According to r2SCAN+D3(BJ), TaSn₂Pt₂Se₁₀ (No. 164) has a lattice constant a of 3.719 Å and a lattice constant c of 29.36 Å.
According to r2SCAN+rVV10, CoTcCl₆ (No. 162) has a lattice constant a of 6.101 Å and a lattice constant c of 5.859 Å.
At the r2SCAN level, Nb₃V (No. 225) shows a lattice constant a of 6.463 Å.
According to r2SCAN, an Al substitutional on Ga (site 3 of 4) in Mg₂ZnGa₉ (No. 123) (on 1 of 18 sublattice sites) has a lattice constant a of 4.142 Å, a lattice constant c of 12.24 Å, a mean distance from the doped site to its 12 nearest neighbours of 2.911 Å and a change in volume per atom of -0.072 %.
At the r2SCAN level, a Sb substitutional on Ta in magnesium ditantalate (No. 136) (on 1 of 8 sublattice sites) shows a lattice constant a of 4.720 Å, a lattice constant c of 9.200 Å, a mean distance from the doped site to its 6 nearest neighbours of 1.987 Å and a change in volume per atom of -0.067 %.
According to HSE06, wurtz-stannite Ag₂CdGeS₄ has a lattice constant a of 7.830 Å, a lattice constant b of 7.129 Å, a lattice constant c of 6.658 Å, a density of 4.727 g/cm³, a mean distance to the nearest neighbour of 2.341 Å and a mean distance from Ge to its 4 nearest neighbours of 2.225 Å. Experiment gives it a density of 4.8334 g/cm³ (orthorhombic, Pmn2_1, X-ray density).
At the PBEsol level, a Na substitutional on Pt in 1T-platinum ditelluride (on 1 of 9 sublattice sites) shows a lattice constant a of 4.087 Å, a lattice constant c of 5.179 Å, a mean distance from the doped site to its 6 nearest neighbours of 2.945 Å and a change in volume per atom of 2.651 %.
At the r2SCAN level, In₇GaAs₆Sb₂ (No. 6) shows a lattice constant a of 10.68 Å, a lattice constant b of 4.357 Å and a lattice constant c of 10.70 Å.
At the r2SCAN level, rhombohedral nickel subsulphide shows a lattice constant a of 5.674 Å, a lattice constant c of 7.057 Å, a density of 6.081 g/cm³, a mean distance to the nearest neighbour of 2.235 Å and a shortest distance between two atoms of 2.235 Å. Experiment gives Ni3S2 (R32) a = 5.74, c = 7.14 Å (heazlewoodite) and a density of 5.87 g/cm³ (heazlewoodite, calculated from X-ray cell).
At the r2SCAN level, IrRh₂CoAl₄ (No. 166) shows a lattice constant a of 4.170 Å, a lattice constant c of 20.45 Å, a density of 9.134 g/cm³, a mean distance to the nearest neighbour of 2.509 Å and a shortest distance between two atoms of 2.495 Å.
According to r2SCAN, a Nb substitutional on vanadium in CsVN₂ (No. 227) (on 1 of 8 sublattice sites) has a lattice constant a of 8.387 Å, a mean distance from the doped site to its 4 nearest neighbours of 1.920 Å and a change in volume per atom of 2.545 %.
At the r2SCAN+rVV10 level, a Te substitutional on I (site 1 of 2) in CoI₃ (No. 12) (on 1 of 24 sublattice sites) shows a lattice constant a of 6.636 Å, a lattice constant b of 11.49 Å, a lattice constant c of 6.776 Å, a mean distance from the doped site to its 2 nearest neighbours of 2.492 Å and a change in volume per atom of -0.279 %.